Computed values

optB88-vdW//r2SCAN+rVV10 run on Cu2O(100) with 5.6×10¹⁴ cm⁻² bridging OH (copper native oxide model), reaction [C6H6N]* + MoCl5 → Cl* + [C6H6N]MoCl4 at a full inhibitor layer of aniline (bound by aniline + OH* → C6H6N* + H2O; 4.2 per nm²), 1.43 nm² supercell (remark: not checked against measurements; a surface atom is drawn up, over an unknown barrier; from a constrained structure, not a true saddle; its electronic state is in doubt) finished: apparent barrier (transition state vs. separated reactants) = 1.37 eV
ωB97M-V//r2SCAN+rVV10 run on a-SiO2 (4.1 OH/nm²), reaction O-H* + Ru(dmpd)2 → O-Ru(dmpd)* + Hdmpd (Ru(dmpd)2 = bis(2,4-dimethylpentadienyl)ruthenium) at a full inhibitor layer of bis(dimethylamino)dimethylsilane (bound by SiMe2(NMe2)2 + H* → SiC4H12N* + C2H7N; 2.1 per nm²), 1.45 nm² supercell (remark: not checked against measurements; from a constrained structure, not a true saddle; one patch of a glass that a learned potential made; the slab has a lower form) finished: apparent barrier (transition state vs. separated reactants) = 0.81 eV, ΔE‡ (from the adsorbed state) = 1.80 eV, transition-state destabilization by the inhibitor (positive if raised), inhibited minus uninhibited surface at their respective best sites = 0.68 eV
r2SCAN+rVV10 run on a-Si3N4 with 4.3 NH2/nm² and 4.3 NH/nm², reaction Mo(CO)6 → MoC6O6(NH2)* (in which the surface's Si-N bond parts, with what it took from the surface in brackets) at a full inhibitor layer of butanoic acid (bound by nPrCOOH + NH2* → C4H7O2* + NH3; 4.3 per nm²), 1.16 nm² supercell (remark: not checked against measurements; an unconfirmed saddle; its edge-sharing tetrahedra may be unusually reactive; one patch of a glass that a learned potential made; the slab has a lower form) finished: apparent barrier (transition state vs. separated reactants) = 1.77 eV, ΔE‡ (from the adsorbed state) = 2.28 eV, transition-state destabilization by the inhibitor (positive if raised), inhibited minus uninhibited surface at their respective best sites = 0.77 eV
r2SCAN+rVV10 run on non-crystalline Si4O5N2, reaction Si-N + NH3 → Si-NH2 + H-N of one molecule with one Si-N bond, averaged over 3 representative bonds (remark: barely checked against measurements; a learned potential made the glass; probably about 0.2 eV too low, to judge by coupled cluster on molecules; at some sites the attacked bond doesn't fully break; at some sites a higher saddle may lie on the way) finished: transition state energy ETS (referenced to the free gas and pristine glass) = 2.21 eV
rev-vdW-DF2//r2SCAN+rVV10 run on bare TiN(100), reaction [C2H3O2]* + MoO2Cl2 → Cl* + [C2H3O2]MoO2Cl* at a full inhibitor layer of acetic acid (bound by AcOH → C2H3O2* + ½ H2; 5.6 per nm²), 1.78 nm² cell (remark: not checked against measurements; from a constrained structure, not a true saddle) finished: apparent barrier (transition state vs. separated reactants) = 0.56 eV
r2SCAN+rVV10 run on pristine Mo(110), reaction MoCl5 → MoCl4* + Cl* at a full inhibitor layer of butanal (bound by butanal → C4H7O* + ½ H2; 5.9 per nm²), 1.54 nm² supercell (remark: not checked against measurements; the inhibitors move aside, over an unknown barrier; the top may be a constrained point on the way into the layer) finished: apparent barrier (transition state vs. separated reactants) = -0.64 eV
rev-vdW-DF2//r2SCAN+rVV10 run on pristine W(110), reaction [C5H4N]* + Hf(NMe2)4 → NMe2* + [C5H4N]Hf(NMe2)3* (Hf(NMe2)4 = tetrakis(dimethylamido)hafnium) at a full inhibitor layer of pyridine (bound by pyridine → C5H4N* + ½ H2; 4.7 per nm²), 1.48 nm² supercell (remark: not checked against measurements; from a constrained structure, not a true saddle) finished: apparent barrier (transition state vs. separated reactants) = 4.06 eV, ΔE‡ (from the adsorbed state) = 4.63 eV
r2SCAN+rVV10 run on low-k organosilicate glass (SiCOH) with a 1:1 CH3:Si ratio (Si22C22O33H66 supercell), reaction Si-CH3 + H2O → Si-OH + CH4 of one molecule with one Si-CH3 bond, for one 1.85 Å Si–C bond selected for low transition-state energy, attacked Si coordinated by 2 O and 2 C, leaving C by 3 H and 1 Si, at 111°, 111° and 113° to the breaking bond (remark: barely checked against measurements; the glass is a bond-switching model; probably about 0.2 eV too low, to judge by coupled cluster on molecules) finished: transition state energy ETS (referenced to the free gas and pristine glass) = 1.59 eV, activation energy relative to the molecule's lowest-energy state next to the bond = 2.07 eV
r2SCAN+rVV10 run on amorphous HfO2 with 6.7 OH per nm², reaction O-[C3H9Si]* + MoO2Cl2 → O-MoOCl2(O[C3H9Si])* at a full inhibitor layer of (dimethylamino)trimethylsilane (bound by SiMe3(NMe2) + H* → SiC3H9* + C2H7N; 2.5 per nm²), less one molecule per cell,, 1.19 nm² cell (remark: not checked against measurements; one patch of a glass that a learned potential made) finished: apparent barrier (transition state vs. separated reactants) = 0.53 eV, ΔE‡ (from the adsorbed state) = 2.14 eV, final-state energy with products adsorbed, relative to reactants at infinite separation = -1.46 eV
HSE06-D3(BJ)//r2SCAN+rVV10 run on wurtzite CoO(0001) with 5.7 bridging OH per nm² (a model of native cobalt oxide), reaction O-H* + Hf(NMe2)4 → O-Hf(NMe2)3* + HNMe2 (Hf(NMe2)4 = tetrakis(dimethylamido)hafnium) at a full inhibitor layer of butanethiol (bound by BuSH + OH* → C4H9S* + H2O; 5.7 per nm²), less one molecule per cell,, 1.40 nm² supercell (remark: not checked against measurements; from a constrained structure, not a true saddle) finished: apparent barrier (transition state vs. separated reactants) = 3.17 eV, ΔE‡ (from the adsorbed state) = 3.75 eV
r2SCAN on r2SCAN+rVV10 geometries run on hydrogenated amorphous Si network (H12Si108) in which 10% of the atoms are H, reaction Si-Si + NH3 → Si-NH2 + H-Si of one molecule with one Si-Si bond, lowest among the bonds of this kind examined (remark: barely checked against measurements; a learned potential made the glass; some cells of the glass have a lower form; probably about 0.2 eV too low, to judge by coupled cluster on molecules; the energy may include a settling of the glass) finished: transition state energy ETS (referenced to the free gas and pristine glass) = 0.48 eV
r2SCAN on r2SCAN+rVV10 geometries run on amorphous porous organosilicate (SiCOH) with a 2:3 molar ratio of methyl groups to silicon (Si27C18O45H54 structural model), reaction Si-O + HBr → Si-Br + H-O of one molecule with one Si-O bond, one typical bond, r = 1.61 Å, θ(Si–O–Si) = 143°, nearest neighbors of attacked Si: 4 O, of leaving O: 2 Si (remark: barely checked against measurements; the glass is a bond-switching model; probably about 0.2 eV too low, to judge by coupled cluster on molecules; the highest of 2 saddles) finished: transition state energy ETS (referenced to the free gas and pristine glass) = 1.50 eV, activation energy relative to the molecule's lowest-energy state next to the bond = 1.68 eV
PBE0-D3(BJ) on r2SCAN+rVV10 geometries run on borophosphosilicate glass (BPSG) with 3 B and 2 P atoms per 14 Si atoms (Si28B6P4O75 cell), reaction Si-O + NH3 → Si-NH2 + H-O of one molecule with one Si-O bond, one typical bond, r = 1.61 Å, θ(Si–O–Si) = 139°, nearest neighbors of attacked Si: 4 O, of leaving O: 2 Si (remark: barely checked against measurements; the glass is a bond-switching model; probably about 0.2 eV too low, to judge by coupled cluster on molecules; a higher saddle may lie on the way) finished: transition state energy ETS (referenced to the free gas and pristine glass) = 1.66 eV, activation energy relative to the molecule's lowest-energy state next to the bond = 2.10 eV
rev-vdW-DF2//r2SCAN+rVV10 run on bare Ru(0001), reaction RuO4 → RuO3* + O* at a full inhibitor layer of butanethiol (bound by BuSH → C4H9S* + ½ H2; 5.7 per nm²), 1.57 nm² cell (remark: not checked against measurements; from a constrained structure, not a true saddle; the inhibitors move aside, over an unknown barrier; the top may be a constrained point on the way into the layer) finished: apparent barrier (transition state vs. separated reactants) = 0.52 eV, transition-state destabilization by the inhibitor (positive if raised), inhibited minus uninhibited surface at their respective best sites = 5.06 eV
rev-vdW-DF2//r2SCAN+rVV10 run on Si(100)-(2×1), with one OH and one H on each dimer, and every OH on the same side of the row, reaction Si-H* + Ru(EtCp)2 → Si-Ru(EtCp)* + EtCpH (Ru(EtCp)2 = bis(ethylcyclopentadienyl)ruthenium) at a full inhibitor layer of (dimethylamino)trimethylsilane (bound by SiMe3(NMe2) + H* → SiC3H9* + C2H7N; 3.4 per nm²), 1.18 nm² cell (remark: not checked against measurements; from a constrained structure, not a true saddle) finished: apparent barrier (transition state vs. separated reactants) = 7.10 eV
rev-vdW-DF2 on r2SCAN+rVV10 geometries run on hydrogenated amorphous silicon carbonitride (a-SiCN:H, 21 at.% H, Si46N32C26H28 cell), reaction Si-C + H2O → Si-OH + H-C of one molecule with one Si-C bond, lowest among the bonds of this kind examined (remark: barely checked against measurements; the glass is a bond-switching model; this glass's gap and easiest reactions may be those of defects; probably about 0.2 eV too low, to judge by coupled cluster on molecules) finished: transition state energy ETS (referenced to the free gas and pristine glass) = 0.27 eV
PBE0-D3(BJ) on r2SCAN+rVV10 geometries run on silicon oxycarbide (amorphous, 9 at% C, 0 at% H, model formula Si42C10O64), reaction Si-O + HCl → Si-Cl + H-O of one molecule with one Si-O bond, one typical bond, r = 1.66 Å, θ(Si–O–Si) = 129°, nearest neighbors of attacked Si: 3 O and 1 C, of leaving O: 2 Si (remark: barely checked against measurements; the glass is a bond-switching model; probably about 0.2 eV too low, to judge by coupled cluster on molecules) finished: transition state energy ETS (referenced to the free gas and pristine glass) = 1.73 eV, activation energy relative to the molecule's lowest-energy state next to the bond = 2.17 eV
rev-vdW-DF2 on r2SCAN+rVV10 geometries run on SiOₓ glass (x = 1.5, simulated as Si44O66), reaction Si-O + H2O → Si-OH + H-O of one molecule with one Si-O bond, one typical bond, r = 1.6 Å, θ(Si–O–Si) = 156°, nearest neighbors of attacked Si: 4 O, of leaving O: 2 Si (remark: barely checked against measurements; the glass is a bond-switching model; probably about 0.2 eV too low, to judge by coupled cluster on molecules; the attacked bond doesn't fully break; a higher saddle may lie on the way) finished: transition state energy ETS (referenced to the free gas and pristine glass) = 1.27 eV, activation energy relative to the molecule's lowest-energy state next to the bond = 1.18 eV
HSE06-D3(BJ)//r2SCAN+rVV10 run on a-Al2O3 (7.2 OH/nm²), reaction OH* + benzotriazole → C6H4N3* + H2O, 1.11 nm² supercell (remark: r2SCAN+rVV10 missed its lab check on barriers; a higher saddle may lie on the way; one patch of a glass that a learned potential made; other bonds change too; the slab has a lower form) finished: apparent barrier (transition state vs. separated reactants) = -1.02 eV
rev-vdW-DF2 on r2SCAN+rVV10 geometries run on amorphous Si36F8O68 representing fluorosilicate glass (SiOF) with 7 at.% F, reaction Si-F + HF → Si-F + HF of one molecule with one Si-F bond, one representative bond, length 1.59 Å, reacting Si center with 1 F and 3 O neighbors, departing F with 1 Si (remark: barely checked against measurements; the glass is a bond-switching model; probably about 0.2 eV too low, to judge by coupled cluster on molecules) finished: transition state energy ETS (referenced to the free gas and pristine glass) = 1.12 eV, activation energy relative to the molecule's lowest-energy state next to the bond = 1.56 eV
rev-vdW-DF2//r2SCAN+rVV10 run on hydroxylated m-ZrO2(-111) surface (4.5 bridging OH/nm²), reaction O-H* + MoCl5 → O-MoCl4* + HCl at a full inhibitor layer of (dimethylamino)trimethylsilane (bound by SiMe3(NMe2) + H* → SiC3H9* + C2H7N; 3.0 per nm²), 1.33 nm² supercell (remark: not checked against measurements; from a constrained structure, not a true saddle) finished: apparent barrier (transition state vs. separated reactants) = 2.19 eV, ΔE‡ (from the adsorbed state) = 2.56 eV, transition-state destabilization by the inhibitor (positive if raised), inhibited minus uninhibited surface at their respective best sites = 3.89 eV
rev-vdW-DF2 on r2SCAN+rVV10 geometries run on amorphous silicon nitride with excess silicon and 13 at.% incorporated H (SiN:H, simulated as Si52N56H16), reaction Si-N + H2O → Si-OH + H-N of one molecule with one Si-N bond, averaged over 3 representative bonds (remark: barely checked against measurements; the glass is a bond-switching model; probably about 0.2 eV too low, to judge by coupled cluster on molecules; many such bonds gave no path; at some sites the attacked bond doesn't fully break) finished: transition state energy ETS (referenced to the free gas and pristine glass) = 1.34 eV
r2SCAN+rVV10 run on pristine Cu(111), reaction Ru(tmm)(CO)3 → Ru(tmm)(CO)2* + CO* (Ru(tmm)(CO)3 = tricarbonyl(trimethylenemethane)ruthenium) at a full inhibitor layer of butylamine (bound by BuNH2 → C4H10N* + ½ H2; 6.1 per nm²), less one molecule per cell,, 1.48 nm² supercell (remark: not checked against measurements; an unconfirmed saddle) finished: apparent barrier (transition state vs. separated reactants) = 1.98 eV, ΔE‡ (from the adsorbed state) = 2.51 eV, transition-state destabilization by the inhibitor (positive if raised), inhibited minus uninhibited surface at their respective best sites = 2.74 eV
r2SCAN+rVV10 run on clean (010) surface of orthorhombic NiSi (Pnma, b < a and b < c), reaction MoCl5 → MoCl4* + Cl* at a full inhibitor layer of aniline (bound by aniline → C6H6N* + H*; 2.7 per nm²), 1.13 nm² supercell (remark: not checked against measurements; an unconfirmed saddle; the slab has a lower form) finished: apparent barrier (transition state vs. separated reactants) = -2.30 eV, ΔE‡ (from the adsorbed state) = 0.36 eV
PBE0-D3(BJ) on r2SCAN+rVV10 geometries run on hydrogenated amorphous silicon carbonitride (a-SiCN:H, 39 at.% H, Si36N22C28H54 cell), reaction Si-C + CH3OH → Si-OCH3 + H-C of one molecule with one Si-C bond, for one 1.96 Å Si–C bond selected for low transition-state energy, attacked Si coordinated by 1 N and 3 C, leaving C by 1 H and 3 Si, at 102°, 111° and 121° to the breaking bond (remark: barely checked against measurements; the glass is a bond-switching model; probably about 0.2 eV too low, to judge by coupled cluster on molecules) finished: transition state energy ETS (referenced to the free gas and pristine glass) = 0.68 eV, activation energy relative to the molecule's lowest-energy state next to the bond = 0.94 eV
HSE06-D3(BJ)//r2SCAN+rVV10 run on a-InGaZnO4 (6.9 OH/nm²), reaction HfCl4 → HfCl3* + Cl* at a full inhibitor layer of (dimethylamino)trimethylsilane (bound by SiMe3(NMe2) + H* → SiC3H9* + C2H7N; 3.4 per nm²), less one molecule per cell,, 1.16 nm² supercell (remark: not checked against measurements; from a constrained structure, not a true saddle; one patch of a glass that a learned potential made; the slab has a lower form; the top may be a constrained point on the way into the layer) finished: apparent barrier (transition state vs. separated reactants) = -0.59 eV, transition-state destabilization by the inhibitor (positive if raised), inhibited minus uninhibited surface at their respective best sites = 1.27 eV